Calculated properties

1. Mo substituting for Ti at the (011) twin boundary in C54 TiSi₂, 0.88 solute atoms per nm², with a the shortest axis and c the longest: r²SCAN + Landauer transport (remark: this method missed its lab check on pure metals' clean boundaries; the solute hardly binds there; the solute's site lies off the boundary plane; may not be converged) impurity-induced excess boundary resistance (resistance × area) 0.153 fΩ m², specific resistance 0.980 fΩ m², electron reflection coefficient R (mean) 37.5 %, Landauer conductance divided by cross-sectional area 0.3825 ×10¹⁵ S/m²
2. magnesium- and silicon-codoped wurtzite GaN, with 16.7% and 16.7% of cation sites occupied, respectively, (0001) film, 0% biaxial strain, one Ga₃₂Mg₈Si₈N₄₈ SQS: LDA (remark: not checked against measurements) √(C33^D/ρ) 8.40 km/s
3. SiHCl₃ on clean Mo(110), coverage 0.89 per nm², reacted: split into SiH (on Mo) and 3 × Cl (on Mo), 3 Si-Cl bonds opened: rev-vdW-DF2 (remark: the same calculation in r2SCAN+rVV10 missed its lab check; other products may be lower) energy change on reactive adsorption of the gas-phase molecule (negative if exothermic) -5.32 eV
4. the gas-phase dissociative ionization e⁻ + TeOBr2 → TeOBr + Br⁺ + 2 e⁻: B2GP-PLYP-D3(BJ)//ωB97X-D3(BJ) (remark: not checked against measurements) 0 K thermochemical threshold energy 13.79 eV
5. a single Rh adatom on Rh(111) with Si in a quarter of its top layer: GGA-PBEsol (remark: the added element's arrangement is assumed) adatom–Rh bond length (shortest) at the lowest-barrier diffusion transition state 2.37 angstrom, zTS − z_top(clean) for the lowest-barrier hop 1.87 angstrom, Bader charge at the transition state of the lowest-barrier hop -0.01 e, magnitude of the adatom's Hirshfeld magnetic moment (spin only) at the easiest hop's transition state 0.00 μB
6. amorphous In-Ga-Zn oxide (In:Ga:Zn = 2:1:3), In atom (bonded to 6 O; 3.94 Å from the defect) at interstitial H (charge -1; as H on metal; nearest metals Zn at 1.6 Å, Zn at 1.9 Å, Zn at 2.8 Å, Zn at 3.0 Å and In at 3.1 Å): HSE06 on r²SCAN geometries (remark: such values missed their lab check, which had only other elements; a learned potential made the glass; the structure isn't a minimum in HSE06; usually not the lowest form at this charge) ¹¹⁵In NQCC (C_Q) 207 MHz
7. an O vacancy with added H near the interface of amorphous HfO2 on amorphous InGaZnO4, 1.9 Å into the amorphous HfO2 from interface 1: HSE06 (remark: one site in one model; includes a wider rearrangement of the stack; a lower structure may be missing; the passivant doesn't stay bonded at the defect; not checked against measurements) binding energy Eb referenced to an isolated H atom, positive for a bound state, for the Fermi level at the valence band maximum of amorphous InGaZnO₄ 6.59 eV, dissociation energy for release of a free H atom, EF at midgap of a-InGaZnO₄ 5.27 eV, Eb(H) at EF = EC of a-InGaZnO₄ (vs. free H atom, Eb > 0 means bound) 3.96 eV
8. Al (space group Fm-3m), interstitial F, under 1 bar of F2, if no compound forms: r²SCAN+rVV10 on rescaled r²SCAN geometries (remark: not checked against measurements; beyond the dilute limit, so only a formal value) log10 of the fluorine solubility (atoms per host atom) at 100 °C 26.3, log10 of the fluorine solubility (atoms per host atom) at 400 °C 13.0, log10 of the fluorine solubility (atoms per host atom) at 800 °C 6.9
9. Si-O bond breaking by NH₃(aq) in SiO₂ modeled as a Si(OSiH₃)F₂-OSiH₃ cluster, with 3 extra explicit water molecules and 1 M etchant, via an associative route: ωB97M-V/SMD//B3LYP-D4 (remark: this method missed its lab check; the change with temperature is unreliable) Gibbs free energy barrier at 80 °C (largest rise from the reactants or any preceding minimum, including off-path minima) 67.9 kJ/mol, log10 k (Eyring, per bond, k in s⁻¹, 80 °C, 1 M etchant) 2.8
10. the gas-phase dissociative ionization e⁻ + CdBr2 → CdBr + Br⁺ + 2 e⁻: B2GP-PLYP-D3(BJ)//ωB97X-D3(BJ) (remark: not checked against measurements) 0 K thermochemical threshold energy 15.03 eV
11. α-aluminum oxide, Y_Al-V_Al complex, at the energy minimum of the migration path: HSE06 (remark: a rival form or path lies close; not checked against measurements) lowest diagonal component of the elastic dipole tensor in its principal axes, for charge state -3 and a Fermi level at the valence band edge (positive if it swells the crystal) 3.8 eV, elastic dipole tensor, middle principal component, q = -3, EF at VBM, positive if the defect expands the lattice 42.3 eV, P1 in the -3 charge state for EF = Ev (elastic dipole principal values ordered P1 ≥ P2 ≥ P3, positive for dilatation of the crystal) 42.3 eV
12. C substituting for Si at the coincidence interface of tetragonal MoSi2(110) with β-Si3N4(0001), area per solute 0.53 nm², supercell with 3:1 surface cells, rotation angle 29.9°, in-plane strains in Si₃N₄ of 3.1% and 2.8%: RPBE (remark: not checked against measurements; an idealized interface, with no sites tried inside the Si3N4; the solute relaxes over 1 Å off that site) energy of the solute at its most stable segregation site minus that on a substitutional site in bulk MoSi₂ -2.25 eV